DFT results

Crystal; Symmetry; System; Theory; Remark; Result
MgZnSe₂; P4̄m2, No. 115; Ge-on-Se substitution (Ge(Se)), alloy with ordered site occupancies; DD-RSH-CAM; -; full width at half maximum of the emission band at 300 K for electron capture at charge +1 0.44 eV
beta-Ga2O3; C2/m; Be on Ga's site next to S on O's site, charge +1, on the Ga site with 4 O at 1.84 to 1.87 Å and the O site with 3 Ga at 1.84 to 1.94 Å; r2SCAN meta-GGA; such values missed their lab check, which had only other elements; Ga 2p initial-state CLS (binding-energy scale, perfect-crystal reference) of one atom at a distance of 4.4 Å from the defect centre 0.84 eV
densified glassy SiO₂ with a single Ir interstitial; -; Fermi level at the middle of the band gap; DD-PBE0 on r2SCAN geometries; "not checked against measurements; the glass is a bond-switching model"; most stable charge state 0.00 e
beta-Si₃N₄; -; Rh interstitial (Rhᵢ), charge 0, spin 1/2, about C1 symmetry, nucleus: N with 3 Si at 1.74 to 1.76 Å and 1 Rh at 2.43 Å, 2.43 Å from the atom with the most spin; DD-PBE0 on HSE06 geometries; -; "¹⁴N isotropic hyperfine coupling constant 3.07 MHz; nitrogen-14 anisotropic hyperfine parameter (A∥ − a)/2 1.12 MHz; e²Qq/h (¹⁴N) -1.59 MHz; spin density integrated over the atom's Voronoi cell 0.014 electrons"
transition state in the aqueous oxidation of the Si-Ge bond of SiH2-Ge on an edge of a ten-atom cage cut from silicon and capped with H, as on a (100) face, with Si elsewhere (a cluster model of SiGe) by peracetic acid; -; "3 further explicit waters, etchant at 1 mol/L, one-step oxidation; at this point: Ge-O forms, Si-O forms, Si-Ge breaks, O-O breaks and H transfer"; ωB97M-V/SMD//B3LYP-D4; a structure keeps a stray imaginary mode; "Si(central)–Ge(leaving) Wiberg index 0.72; IAO-derived charge of the silicon center 0.59 e; leaving Ge atom charge (IAO) -0.12 e; Wiberg index of the developing Si···O bond 0.44"
amorphous indium gallium oxide with an atomic In:Ga ratio of 1:1; -; "O atom (bonded to 3 Ga; 2.00 Å from the defect) at an O vacancy (charge +2; the missing O was bonded to 3 Ga; nearest metals Ga at 2.0 Å, Ga at 2.2 Å, Ga at 2.3 Å, Ga at 3.2 Å and In at 3.5 Å)"; r2SCAN meta-GGA; "not checked against measurements; a learned potential made the glass; without the cell's charged background, about 0.2 eV higher per unit of positive charge; with the core hole its sign may differ"; "O 1s XPS binding energy shift (initial-state approximation) referenced to the mean of all O sites in the defect-free film 0.56 eV; O 1s binding energy shift in the initial-state approximation, relative to the same atom without the defect 0.22 eV"
AlN; -; N self-interstitial next to a Sc-on-Al substitution (Nᵢ–Sc(Al)), charge -1, atom: N with 1 N at 1.49 Å, 2 Al at 1.76 to 1.88 Å and 1 Sc at 2.05 Å, part of the defect; r2SCAN meta-GGA; -; "N Bader charge q (ground state) -1.48 e; N Bader charge variation ΔQ with respect to the perfect lattice 0.92 e"
polar orthorhombic (Pca21) HfO2 with Y on 3.12% of the cation sites and V on 3.12% of the cation sites; -; stress-free, one quasi-random Hf30YVO64 cell, uniform polarization reversal with the polar and spacer layers swapping roles; HSE06 on r2SCAN+rVV10 geometries; another path to the same state is lower; calculated Eg (at the transition state) 3.54 eV
2H-WS₂; -; N-on-S substitution next to a C-on-S substitution (N(S)–C(S)), 2H, expt. lattice, q = -1, defect point group C_3v; r2SCAN meta-GGA; -; "C–N bond length at the defect 1.659 Å; total magnetic moment (spin contribution) 0 Bohr magnetons"
CoSi; P2₁3, No. 198; H at a vacancy trap on the Co sublattice, hydrogen with 2 Co and 1 Si in its coordination shell; r2SCAN meta-GGA; -; "H LVM energy (lowest of 3 modes, fixed host) 83 meV; intermediate ħω of the three localized H modes in a rigid host lattice 126 meV; vibrational quantum hν of H in a rigid host (stiffest of three modes) 167 meV"
Ti₂N; P4₂/mnm, No. 136; Cl at a vacancy trap on the N sublattice, Cl at a site neighboring 6 Ti; r2SCAN meta-GGA; rough, from a coarse k-mesh; V_rel 12.0 Å^3
clean Co(0001) surface; -; "surface Co atom (bonded to 9 Co, and to Cl and W of the adsorbate; level with the adsorbate-free surface's top heavy atom; one of 3 alike) beside the adsorbed product of the step WCl5 → WCl4* + Cl*, 1.19 nm⁻² coverage"; r2SCAN ΔSCF on r2SCAN+rVV10 geometries; "its lab check passed, but had no case like this; the program warned about the relaxation's electronic state; its calibration, in a metal, may not carry over; the product may have lower forms; about the mean of a spin-split line"; Co 2p3/2 binding energy (referenced to the Fermi level, calibrated to one measured line) 778.30 eV
monoclinic HfO2; P21/c; S on O's site next to Sn on Hf's site, charge -1, spin 1/2, on the O site with 3 Hf at a mean 2.08 Å, about C1 symmetry, nucleus: S with 1 Sn at 2.38 Å, 3 Hf at 2.39 to 3.06 Å and 1 O at 2.69 Å, part of the defect, 2.38 Å from the atom with the most spin; PBEsol on HSE06 geometries; this charge is never the stable one; "³³S nuclear quadrupole coupling constant -9.01 MHz; spin density integrated over the atom's Voronoi cell 0.147 electrons"
otherwise H-covered Si(110); -; those unreacted Si-H bonds that were held in place (8 per cell) around the step AsH3(g) → AsH2* + H* (at two bonded surface atoms (bare Si and bare Si)), 1.3 nm² cell; finite-field PBEsol; "not checked against measurements; each bond is taken as a local mode"; total stretching-mode intensity IIR before the reaction step (surface-normal field) 57 km/mol
interstitial C near the interface of nitrided SiO2 on the polar faces of 4H-SiC; -; 1.8 Å into the amorphous SiO2 from interface 1, the Si face, (0001), of 4H-SiC against nitrided SiO2, bonded to 1 C + 1 H at charge +2, bonded to 1 C + 2 Si at charge -2; HSE06 hybrid DFT; "one site in one model; shallow levels aren't counted; its rebonding leaves an atom further out short of a bond; the defect moves or rebonds away from this site"; "stable charge state at the VBM of 4H-SiC 2 e; stable defect charge in the n-type limit (EF = E_CBM) of 4H-SiC 0.00 e"
Al(dmap)Cl adsorbed on Al-terminated NiAl(100); -; dmap: 1-dimethylamino-2-propoxide; rev-vdW-DF2; this method missed its lab check; ΔE_form vs. solid Al and gaseous CH₄, H₂O, NH₃, HCl, H₂ -0.25 eV
N₂ adsorbed on the clean Cu(100) surface; -; molecularly adsorbed at 0.99 per nm²; r2SCAN+rVV10; -; "shortest bond from adsorbate N to surface Cu 1.96 Å; largest adsorption-induced change in N-N bond length 0.009 Å"
anatase TiO2 with 1 Al for Ti and 1 V for Ti in 16 formula units; -; lowest arrangement found, stress-free, space group Pm; r2SCAN+rVV10; not checked against measurements; "mean bond distance around Ti 1.941 Å; shortest nearest-neighbour bond length at Ti sites 1.831 Å; effective coordination number of Ti 5.9; maximum displacement d_max of Ti from its ideal site 0.14 Å; mean bond distance around Al 1.909 Å; shortest nearest-neighbour bond length at Al sites 1.878 Å"
parallel bilayer ZnBr₂ (CdI₂ prototype) in the laterally shifted AbC BcA stacking; -; stacking written from the bottom layer up, anion sites capitalized; HSE06-D3(BJ) on r2SCAN+rVV10 geometries; "not checked against measurements; sensitive to the layer spacing, which this method didn't relax"; ΔE_stack vs. AbC AbC 2.64 meV per unit cell
LiF; Fm-3m; in tension along [100], other stresses relaxed; DFT (PBEsol); "the same calculation in r2SCAN missed its lab check; in r2SCAN an instability sets in before the peak"; tensile σ_ideal (first true-stress peak) 6.47 GPa
reaction Ni(CH2CHCH2)(Cp)* + H* → Ni(CH2CHCH2)* + CpH* on Si-terminated NiSi2(111) precovered with 5.2 H per nm²; -; supercell area of 1.15 nm²; rev-vdW-DF2; "the barrier may be too high, as the path starts above the reactants' lowest state; the barrier may be too low, as DFT didn't follow the whole path; a lower path may have been missed; DFT didn't follow the whole path"; "dTS(Ni-C), breaking bond 2.07 Å; C-H separation at the saddle point for the nascent bond 1.60 Å; imaginary frequency of the transition state (magnitude, rigid slab) 720 cm-1; q_Bader(ads) at the TS -0.70 e; ZPE correction to the forward barrier -0.11 eV"
hydroxylated wurtzite ZnO(0001), with 5.6 bridging OH per nm²; -; "surface O atom (bonded to H and 2 Zn; accepting an H bond from O; 0.2 Å above the adsorbate-free surface's top heavy atom) beside the adsorbed product of the step O-InEt2* + H2O → O-InEt(OH)* + C2H6 (earlier: InEt3 binds at O-H and loses Et as C2H6), coverage 0.92 per nm²"; PBEsol ΔSCF on r2SCAN+rVV10 geometries; "its lab check passed, but had no case like this; the slab has an unscreened polarization field; the slab's own field lowers the top's lines by roughly 0.2 eV against the substrate's; the product may have lower forms"; "O 1s binding energy (referenced to the vacuum level of the adsorbate-free surface, calibrated to one measured line) 534.58 eV; binding energy offset of the oxygen 1s photoemission peak from the substrate's own peak 1.06 eV"
amorphous In-Ga oxide (In:Ga = 3:1); -; "O atom (bonded to 2 In and 2 Ga; 3.63 Å from the defect) at interstitial H (charge +1; as a hydroxyl; nearest metals Ga at 2.5 Å, In at 2.5 Å, In at 2.6 Å, In at 2.6 Å and In at 3.1 Å)"; r2SCAN meta-GGA; "not checked against measurements; a learned potential made the glass; without the cell's charged background, about 0.2 eV higher per unit of positive charge; with the core hole its sign may differ"; "O 1s XPS binding energy shift (initial-state approximation) referenced to the mean of all O sites in the defect-free film 0.17 eV; O 1s binding energy shift in the initial-state approximation, relative to the same atom without the defect 0.16 eV"
SiCl₂I* → SiClI* + Cl* on the Sc/Si-terminated ScSi(010) surface (lattice constants c < a < b); -; -; harmonic transition-state theory on RPBE//rev-vdW-DF2; -; "base-10 logarithm of the forward reaction rate constant in s⁻¹ at 200 °C 11.6; base-10 logarithm of the forward reaction rate constant in s⁻¹ at 300 °C 11.8; base-10 logarithm of the forward reaction rate constant in s⁻¹ at 400 °C 11.9; log10 of the reverse rate coefficient in s⁻¹ per surface site at 300 °C, for unit coverages of the reacting species 2.7"
Cu hopping along the coincidence-site interface of Rh(111) with Si-terminated cubic 3C-SiC(111); -; 4:3 supercell match, relative rotation 30°, with the strain (0.7% and 0.7%) applied to SiC; r2SCAN meta-GGA; "this method missed its lab check; an idealized interface"; "diffusion barrier of the Cu_RhV_Rh pair along [1̄01] 1.46 eV; diffusion barrier of the Cu_RhV_Rh pair along [12̄1] 1.46 eV"
MgO; -; Zr-on-Mg substitution (Zr(Mg)), μ_tot(q = +1) = 1 μB, μ_tot(q = 0) = 2 μB; HSE06 + one-dimensional multiphonon theory; "from an extrapolated curve; other routes probably dominate; such values missed their lab check badly, and real capture can be far faster"; "electron capture cross section by direct multiphonon emission at 300 K for the defect in charge state +1 2.3e-19 cm²; electron capture cross section by direct multiphonon emission at 150 K for the defect in charge state +1 4.1e-19 cm²; electron capture cross section by direct multiphonon emission at 450 K for the defect in charge state +1 1.8e-19 cm²; Cn (300 K, direct multiphonon capture, defect charge q = +1 before capture) 4.5e-12 cm³/s; local Arrhenius activation energy of the electron-capture cross-section σn at about 300 K, trap charge +1 before capture -0.02 eV"
amorphous In-Ga-Zn oxide (In:Ga:Zn = 4:1:1); -; "O atom (bonded to 3 In, 1 Ga and 1 Zn; to 3 In and 1 Ga without the defect; 2.82 Å from the defect) at an O vacancy holding one H (charge -1; as H on metal; the missing O was bonded to 3 In and 1 Zn; nearest metals In at 1.9 Å, Zn at 2.2 Å, In at 2.3 Å, In at 2.5 Å and Ga at 3.2 Å)"; r2SCAN meta-GGA; "such values missed their lab check; a learned potential made the glass; it may ionize in a larger cell; metals trap two of the electrons, and in HSE06 such forms are almost never as stable as charge +1"; "NQCC C_Q for ¹⁷O -1.88 MHz; EFG asymmetry parameter η 0.69"
oxidation of the Si–Ge bond in SiH₃-GeH₃ (a cluster model of SiGe) by aqueous H₂O₂ in the presence of F⁻; -; 3 extra explicit H2O, preassociated etchant at 1 mol/L, multistep oxidation; ωB97M-V/C-PCM//B3LYP-D4; "this method missed its lab check; ωB97M-V's barriers for Ge and SiGe are far above those from measured etch rates"; "activation free energy at 25 °C (largest rise from the reactants or any earlier minimum) 95.1 kJ mol⁻¹; per-bond log10 TST rate (rate in s⁻¹) for 1 M preassociated etchant at T = 25 °C -3.9"
bare Mo(110); -; "band of the antisymmetric C-H stretch of CH3 bonded to three Mo (the lower in wavenumber of 2 such; one mode per cell) at the reacting site after the step NMe2* → NMe* + CH3* (earlier: NMe2 is adsorbed alone), 1.1 nm² cell"; rev-vdW-DF2; "such values missed their lab check in r2SCAN+rVV10; the product may have lower forms"; band position (harmonic approximation) 2683 cm-1
gas-phase dissociation Pt(CO)3(NMe3) → Pt(CO)3 + NMe3; -; -; r2SCAN-D4//ωB97X-D3(BJ); not checked against measurements; bond dissociation energy D_0 0.52 eV
Al(CH₃)₃(ads) → Al(CH₃)₂(ads) + CH₃(ads) on Al₃Ti(110) (Al termination, Ti precoverage 17.9 nm⁻²); -; supercell area of 1.4 nm²; harmonic transition-state theory on rev-vdW-DF2; "this method missed its lab check on clean surfaces' barriers; the surface itself rearranges; the program warned about an electronic state; no saddle was found on the path"; log10 of the probability of reaction per surface impingement from the gas at 300 °C 0.0
4H-SiC; -; Ag-on-Si substitution (Ag(Si)), hexagonal Si position in the 4H lattice, charge q = -1, 2 unpaired e⁻, free-carrier scattering omitted, defects at 1E20/cm3; PBEsol (partly with r2SCAN force constants) + T-matrix and Boltzmann transport; "the same calculation in r2SCAN missed its lab check on dopants that give free carriers; leaves out scattering by the defect's spin or reorientation; rough, as its electronic state depends on the k-points; the force constants are rough; sensitive to a small gap between the defect's levels"; "avg. phonon-defect scattering rate (ΔM only, f = 2 THz) 0.85 ns⁻¹; avg. phonon-defect scattering rate (ΔM only, f = 3 THz) 6.6 ns⁻¹; avg. phonon-defect scattering rate (ΔM only, f = 4 THz) 45 ns⁻¹; avg. phonon-defect scattering rate (ΔM only, f = 6 THz) 290 ns⁻¹; avg. phonon-defect scattering rate (ΔM only, f = 8 THz) 73 ns⁻¹; avg. phonon-defect scattering rate (ΔM only, f = 12 THz) 61 ns⁻¹"